brownmillerite Sr2In2O5 (Ima2) (+1.6% uniaxial strain along [100]) was studied in r2SCAN, where its static dielectric constant equals 13.5.